rutile SnO2 (space group No. 136), complex formed by gallium at the tin position and gallium at the tin position (Ga(Sn)–Ga(Sn)), lowest-energy structure taken separately for each charge / HSE06 (remark: the pair may not be bound; not checked against measurements) / relaxation volume (charge -2, Fermi level at the valence band top): -7.1 Å³ / relaxation volume (charge -2, Fermi level at the conduction band bottom): -24.7 Å³ / slope of the formation energy with tensile biaxial strain in the (001) plane (charge -2, Fermi level at the valence band top): 60 meV/% / slope of the formation energy with tensile strain under uniaxial stress along [100] (charge -2, Fermi level at the valence band top): 13 meV/%
Hf(N(CH3)2)3(NH)* → Hf(N(CH3)2)3* + NH* over Hf/N-terminated HfN(100) / rev-vdW-DF2 (remark: this method puts whole depositions too far uphill) / reaction energy (each species adsorbed separately): 1.92 eV
zinc blende SiGe, complex formed by oxygen at an interstitial site and boron at the germanium position (O(i)–B(Ge)), an ordered alloy, charge -1, Cs symmetry, local vibrational mode: the 8th highest of 11, mostly of atoms other than the defect's O and B, in a phonon gap / r²SCAN (remark: its lab check passed, but had no case like this) / harmonic wavenumber: 332 cm-1
a-Si2N2O whose surface holds 1.7 NH2, 3.4 OH and 3.4 NH per nm², F atom (in C2HF3O2; bonded to C; one of 3 alike) of reacted CF3COOH (inserted into a surface Si-N bond), coverage 0.85 × 10¹⁴ cm⁻² / r2SCAN ΔSCF on r2SCAN+rVV10 geometries (remark: its lab check passed, but had no case like this; one small patch, and a learned potential made the glass; the surface is metastable, as it has a lower form; other products may be lower) / core-level F 1s binding energy (from the vacuum level of the adsorbate-free surface, calibrated to one measured line): 693.13 eV
clean (10-10) surface of AlN, surface Al atom (bonded to 3 N, and to C of the adsorbate; level with the adsorbate-free surface's top heavy atom) beside intact adsorbed CF2, coverage 1.08 × 10¹⁴ cm⁻² / r2SCAN ΔSCF on r2SCAN+rVV10 geometries (remark: its lab check passed, but had no case like this; its calibration, in a metal, may not carry over; at best metastable, as a reacted form is lower) / core-level Al 2p3/2 binding energy (from the vacuum level of the adsorbate-free surface, calibrated to one measured line): 77.52 eV
Σ5 (310)[001] symmetric tilt boundary in fcc Cu containing interstitial O, one oxygen atom for every 0.20 nm² of grain boundary, elongated normal to it at 0 K with transverse dimensions constrained, 40-site bicrystal of least width 3.6 Å, boundaries separated by 12 Å, strain based on the clean bicrystal's length, positive values tensile / r²SCAN (remark: a rearranged structure's, as it has already given way in part) / normal stress (at 15% strain): 9.9 GPa / normal stress (at 18% strain): 10.6 GPa / normal stress (at 21% strain): 11.8 GPa / normal stress (at 21.75% strain): 12.2 GPa
HfO2 (space group Pca21), Sc on Hf's site next to Si on Hf's site, charge 0, spin 1/2, about C1 symmetry, nucleus: O with 1 Si at 1.77 Å, 1 Sc at 2.57 Å and 1 Hf at 2.65 Å, with the most spin / HSE06 (remark: a lower, rearranged state exists; the electron may be partly the host's own) / isotropic ¹⁷O hyperfine coupling a: -50.9 MHz / axial ¹⁷O hyperfine coupling b (A∥ = a + 2b): -121 MHz / quadrupole coupling eQVzz/h of ¹⁷O: -12.2 MHz / field-gradient asymmetry η: 0.68 / net spin on the atom (in its Voronoi cell): 0.785 electrons / net s spin on the atom (in its PAW sphere): 0.012 electrons
PtAl2 (space group Fm-3m), fluorite-type structure, under a constant hydrostatic pressure of 4 GPa, in tension along [111], other stresses relaxed, stress and strain counted from the hydrostatic state / r²SCAN (remark: past the first instability in r2SCAN) / stiffness of the softest long-wavelength acoustic wave (at 15% tensile strain): -2.8 GPa / stiffness of the softest long-wavelength acoustic wave (at 17.5% tensile strain): -1.1 GPa / stiffness of the softest long-wavelength acoustic wave (at 20% tensile strain): -2.3 GPa / stiffness of the softest long-wavelength acoustic wave (at 30% tensile strain): -14.1 GPa
Tm-doped m-Hf0.5Zr0.5O2 (P21/c), 6.25 cat% Tm, with 1.56% compensating O vacancies, zero pressure, one Hf15Zr15Tm2O63 SQS / r2SCAN+rVV10 (remark: not checked against measurements) / energy relative to the polar Pca21 phase: -30.2 meV per formula unit
bixbyite Y2O3, complex formed by an oxygen vacancy and aluminum at the yttrium position (V(O)–Al(Y)), charge +1, spin 1/2, on the Y site with 6 O at a mean 2.28 Å, about C1 symmetry, nucleus: Al with 4 O at 1.83 to 1.88 Å, part of the defect, 3.72 Å from the atom with the most spin / r2SCAN on HSE06 geometries (remark: the isotropic part lacks core polarization) / isotropic ²⁷Al hyperfine coupling a: -4.27 MHz / axial ²⁷Al hyperfine coupling b (A∥ = a + 2b): 0.75 MHz
gallium zinc oxide (amorphous, 5 Ga per 1 Zn), O atom (bonded to 3 Ga; 3.23 Å from the defect) at an O vacancy (charge 0; the missing O was bonded to 3 Ga; nearest metals Ga at 1.6 Å, Ga at 1.6 Å, Ga at 2.9 Å, Zn at 3.7 Å and Ga at 3.7 Å) / r²SCAN (remark: not checked against measurements; a learned potential made the glass; with the core hole its sign may differ) / initial-state O 1s binding-energy shift (relative to its element's mean in the defect-free film): -0.32 eV / initial-state O 1s binding-energy shift (relative to the same atom without the defect): -0.34 eV
gaseous Cr(CO)4(N2)⁻, doublet, anion of: tetracarbonyl(dinitrogen)chromium / ωB97X-D3(BJ) / Hirshfeld charge on the Cr atom: 0.13 e / least positive Hirshfeld charge on one carbonyl ligand: -0.28 e / most positive Hirshfeld charge on one carbonyl ligand: -0.23 e / Hirshfeld charge on the dinitrogen ligand: -0.13 e / Hirshfeld spin population on the Cr atom: 0.39 / lowest Hirshfeld spin population on one carbonyl ligand: -0.01
BAs (space group No. 216), substitutional In on the B site at the As-core 30° Shockley partial, Burgers vector 1/6⟨112⟩, line along ⟨110⟩, glide plane (111), core structure: glide set, with its core atoms paired along the line, one defect per 13.5 Å of line / HSE06 on r2SCAN geometries (remark: the same calculation in r2SCAN missed its lab check in Si) / binding energy to the dislocation (positive if they attract, charge 0): 1.29 eV
RhAl (space group No. 221), bromine trapped by the aluminum vacancy, Br neighbouring 8 Rh and 6 Al, vacancy creation included, Br from HBr precursor giving off H2, Al removed to its elemental phase / PBEsol on rescaled r2SCAN geometries (remark: not checked against measurements) / solution energy (without zero-point energy): 5.43 eV / solution energy (with zero-point energy from r2SCAN): 5.43 eV
AuAl2 (space group No. 225), isolated 1.06 nm thick (110) slab, 5-layer slab at 300 K, current in the [001] direction / RPBE on rescaled r2SCAN geometries (remark: not checked against measurements) / ballistic conductance per width (Fermi level shifted by -0.2 eV): 9.90 G₀/nm / ballistic conductance per width (Fermi level shifted by -0.1 eV): 9.82 G₀/nm / ballistic conductance per width (Fermi level shifted by +0.1 eV): 8.52 G₀/nm / ballistic conductance per width (Fermi level shifted by +0.2 eV): 7.88 G₀/nm
Si(100)-(2×1), with one F on each dimer atom, surface F atom (bonded to Zr of the adsorbate; 0.5 Å above the adsorbate-free surface's top heavy atom) beside reacted ZrCp(NMe2)3 (split into C9H17FN2Zr (with F from the slab, on F) and C2H6N (on Si)), coverage 0.85 per nm² / r2SCAN on r2SCAN+rVV10 geometries (remark: other products may be lower) / Bader charge of F (ground state): -0.78 e / Bader charge of F (with the core hole, counting its charge): -0.03 e
gallium zinc oxide (amorphous, 2 Ga per 1 Zn), Ga atom (bonded to 6 O; to 4 O without the defect; 3.06 Å from the defect) at interstitial H (charge -1; as a hydroxyl; nearest metals Ga at 2.2 Å, Ga at 2.2 Å, Zn at 2.4 Å, Ga at 2.9 Å and Ga at 3.1 Å) / r²SCAN (remark: not checked against measurements; a learned potential made the glass; metals trap two of the electrons; without the cell's charged background, about 0.2 eV higher per unit of positive charge; with the core hole its sign may differ) / initial-state Ga 1s binding-energy shift (relative to its element's mean in the defect-free film): -0.07 eV / initial-state Ga 1s binding-energy shift (relative to the same atom without the defect): -0.64 eV
tetragonal GeO2, nitrogen at the oxygen position (N(O)), M_tot = 1 μ_B at q = +2, M_tot = 0 μ_B at q = +1, metastable state at q = +2 / DD-r2SCAN (remark: one charge is never the lowest (negative U); from an extrapolated curve; such barriers missed their lab check, and real ones can be far lower) / Marcus capture barrier (electron capture at charge +2): 0.33 eV / classical capture barrier from the configuration-coordinate curves (hole capture at charge +1): 0.07 eV / Marcus capture barrier (hole capture at charge +1): 0.08 eV
Ir (space group No. 225), [1-12] step on the (110) surface, no reconstruction, monolayer-high, from the (13 11 -1) vicinal surface with 13.3 Å wide terraces / PBEsol (remark: rough, as it depends on the slab's thickness; such dipoles came out smaller than the few measured ones) / step dipole moment per period (positive if it lowers the work function): -0.008 D
reaction cyclo[CH2CHCHCHCHCH]* → C6H6* + H* on Si/Ti-terminated Ti5Si3(0001) / RPBE//rev-vdW-DF2 (remark: not checked against measurements; the program warned about an electronic state) / reaction energy (each species adsorbed separately): -1.25 eV
single silver adatom supported on monolayer ZrS2 in the 1T phase / r2SCAN+rVV10 (remark: this method missed its lab check on barriers; may depend on the cell and k-mesh) / hopping diffusion barrier in the easiest direction: 0.170 eV
inward diffusion of H at the Si/Ti-terminated TiSi(210) surface, axes b < c < a, the most weakly bound atom of an adsorbed layer of 10.3 H atoms/nm² (10 per cell), with the others left on the surface, from its most stable site on the surface to that up to 2.15 Å deep / RPBE on rescaled rev-vdW-DF2 geometries (remark: not checked against measurements; the saddle leads to a state with another adatom moved) / overall barrier (without zero-point energy): 0.62 eV
diffusion of the interstitial O in bulk C54 TiSi2 / r²SCAN (remark: this method missed its lab check) / migration barrier: 0.46 eV
the gas-phase abstraction Sb(N(CH3)2)3 + O → Sb(CH3NCH2)(N(CH3)2)2 + OH / PW6B95-D3(BJ)//ωB97X-D3(BJ) / reaction enthalpy at 298 K: -57.4 kJ/mol
Be-doped m-HfO2 (P21/c), 3.12 cat% Be, with 1.56% compensating O vacancies, in-plane lattice fixed to the polar phase's (111) plane at +2% biaxial strain, most stable orientation of this phase, one Hf31BeO63 special quasirandom structure / HSE06 on r2SCAN+rVV10 geometries (remark: not checked against measurements) / energy relative to the polar Pca21 film: -4.9 meV per formula unit
product-side complex on the gas-phase ligand-exchange pathway from WH(O)2Cl + AlH3 to WH2(O)2 + AlH2Cl, singlet spin state / PBE0-D3(BJ)//ωB97X-D3(BJ) (remark: not checked against measurements) / enthalpy at 298 K relative to the separated reactants: -162.3 kJ/mol
gaseous Si(OEt)4, name: tetraethoxysilane (TEOS) / G0W0@ωB97X-D3(BJ)//ωB97X-D3(BJ) / binding energy of occupied level 13 (counted from the highest, with levels of like energy grouped): 15.8 eV / binding energy of occupied level 14 (counted from the highest, with levels of like energy grouped): 16.4 eV / binding energy of occupied level 15 (counted from the highest, with levels of like energy grouped): 16.8 eV / binding energy of occupied level 16 (counted from the highest, with levels of like energy grouped): 17.7 eV
monoclinic ZrO2 (space group No. 14), osmium at the zirconium position (Os(Zr)), charge 0, spin 1, about C1 symmetry, nucleus: O with 3 Zr at 2.07 to 2.15 Å, 2.81 Å from the atom with the most spin / HSE06 / principal ¹⁷O hyperfine value (smallest in size): -5.33 MHz / principal ¹⁷O hyperfine value (middle in size): -5.40 MHz / principal ¹⁷O hyperfine value (largest in size): -11.8 MHz / core-polarization part of the isotropic ¹⁷O hyperfine coupling: 1.42 MHz
indium gallium oxide (amorphous, 1 In per 2 Ga), Ga atom (bonded to 4 O; 2.69 Å from the defect) at interstitial H (charge -1; as H on metal; nearest metals Ga at 1.6 Å, In at 2.5 Å, Ga at 2.7 Å, Ga at 2.8 Å and In at 3.5 Å) / LAK on r2SCAN geometries (remark: such values missed their lab check; a learned potential made the glass; usually not the lowest form at this charge; includes a lasting rearrangement of the glass) / quadrupole coupling C_Q of ⁷¹Ga: 27.5 MHz
HCOOH on C6H6/Mo(110) at a precoverage of 1.7 C6H6/nm², slab area 1.75 × 10⁻¹⁴ cm² per cell / rev-vdW-DF2 (remark: this method missed its lab check on clean surfaces) / adsorption energy (negative if bound): -1.68 eV
the aqueous cleavage of the Si-N bond of Si(NH2)2(OH)-NHSiH3 (a cluster model of silicon nitride) by OH⁻, 4 further explicit waters, etchant at 1 mol/L, associative path / PBE0-D3(BJ)/SMD//B3LYP-D4 (remark: this method missed its lab check; the change with temperature is unreliable; ωB97M-V's Si-N barriers are far below those from measured etch rates) / log10 of the Eyring rate per bond in s⁻¹ (80 °C, 1 mol/L of etchant): 3.7
amorphous In-Ga-Zn oxide (In:Ga:Zn = 1:1:4), O atom (bonded to 2 In and 2 Zn; 2.64 Å from the defect) at interstitial H (charge -1; as H on metal; nearest metals Zn at 1.6 Å, Zn at 1.7 Å, In at 2.9 Å, In at 2.9 Å and Zn at 3.0 Å) / LAK on r2SCAN geometries (remark: such values missed their lab check; a learned potential made the glass; usually not the lowest form at this charge) / quadrupole coupling C_Q of ¹⁷O: -1.66 MHz